Simulation summary

hybrid DFT (HSE06) gives rutile HfO2 (110) (film thickness 10.4 Å) an electron affinity of 3.6 eV. In the lab, HfO2 (phase not stated) shows an electron affinity of 2.7 eV.

DFT (r2SCAN) predicts that Rh substituting for Cr in Sr2CrHfO6 (Fm-3m) (1 in 4) (remark: doubtful) has a lattice constant a of 7.942 Å, a mean distance from the doped site to its 6 nearest neighbours of 1.957 Å and a change in volume per atom of 0.960 %.

DFT (PBE) gives ZrTiGe2O8 (Immm, no. 71) a lattice constant a of 6.005 Å, a lattice constant b of 6.533 Å and a lattice constant c of 6.653 Å.

DFT (PBEsol) gives GeSi2C2Sn (P3m1, no. 156) a density of states within about 0.4 eV of the Fermi level of 0.138 states/eV per atom.

DFT (PBEsol) gives aluminum-site lead in YScAlN3 (yttrium scandium aluminum nitride) (P3m1, no. 156) (1/4 substitution) a lattice constant a of 3.218 Å, a lattice constant c of 7.834 Å, a mean distance from the doped site to its 6 nearest neighbours of 2.285 Å and a change in volume per atom of 4.104 %.

WC gives the (010) surface of γ-CsPbI3 (Pnma) (7.3 Å film) (remark: doubtful: it includes the strain energy of another functional's geometry) a surface energy of 0.2 J/m².

DFT (PBEsol) gives a (111)-oriented surface of Y-Th compound YTh3 (Pm-3m, no. 221) (film thickness 5.7 Å) (remark: doubtful) a density of states within about 0.2 eV of the Fermi level of 1.480 states/eV per atom.

DFT (PBE) gives copper-site nickel in L10 AuCu (1/16 substitution) a lattice constant a of 2.881 Å, a lattice constant c of 3.648 Å, a mean distance from the doped site to its 12 nearest neighbours of 2.770 Å and a change in volume per atom of -0.274 %.

DFT (r2SCAN) predicts that Nb2AlC MAX phase (10-10) (film thickness 5.4 Å) has a surface energy of 2.7 J/m².

DFT (PBEsol) predicts that rock salt RbF (001) (Fm-3m, no. 225) (film thickness 14.0 Å) has a computed smallest direct gap of 5.068 eV. In experiments on bulk RbF (Fm-3m), the band gap is 10.4 eV.

DFT (PBEsol) gives W2GeSi3 (010) (Amm2, no. 38) (film thickness 6.9 Å) a density of states within about 0.2 eV of the Fermi level of 0.681 states/eV per atom.

DFT (PBEsol) predicts that L10 CoPt (110) (film thickness 9.4 Å) has a magnetic moment of 1.1 μB per atom.

HSE03 gives BeZn3S3Se (P3m1, no. 156) a computed band gap of 3.0 eV.

DFT (r2SCAN) predicts that SnGeSi (11-20) (P3m1, no. 156) (4.2 Å thick hydrogen-passivated film) (remark: doubtful: it includes the strain energy of another functional's geometry) has a surface energy relative to the bulk and H2 molecules of 0.258 J/m².

PBE+D3(BJ) gives a neutral carbon interstitial in nevskite (BiSe) (36-site supercell) (remark: doubtful: the moment doesn't fit the electron count, so bands are partly filled on this k-mesh) a net spin moment of the cell of 1.555 μB and a largest spin moment on one atom of 0.211 μB.

DFT (PBE) predicts that rosiaite-type SrSb2O6 (11-20) (film thickness 5.4 Å) has an electron affinity of 4.3 eV.